Calculated properties

Ga on Al's site near the interface of Al2O3 on GaN(0001), 1.1 Å into the amorphous Al2O3 from interface 2, the N face, (000-1), of GaN against Al2O3, at a site bonded to 1 N + 4 O | DFT (r2SCAN) (remark: one site in one model; one charge is only metastable; the same calculation in HSE06 missed its lab check) | energy of the +1/0 transition level relative to the valence-band edge of GaN -0.54 eV
Ga on Si's site near the interface of Si3N4 on the polar faces of GaN, 1.7 Å into the amorphous Si3N4 from interface 1, the Ga face, (0001), of GaN against Si3N4, at a site bonded to 4 N | hybrid DFT (HSE06) (remark: one site in one model; the glass itself may hold the carrier; this method missed its lab check) | energy of the 0/-1 transition level relative to the valence-band edge of GaN 0.81 eV | CTL (0/-1) depth below the GaN CBM 2.40 eV | 0/-1 CTL referenced to the VBM of amorphous Si3N4 0.33 eV | thermodynamic transition level (0/-1), energy below the conduction band minimum of amorphous Si3N4 4.11 eV